Calculations on a neutral Cu antisite on the Ru site (CuRu) in RuCuAl₄ in No. 166 (24 atoms per supercell) with rVV10 yield a density of states within about 0.4 eV of the Fermi energy of 0.395 states/eV per atom.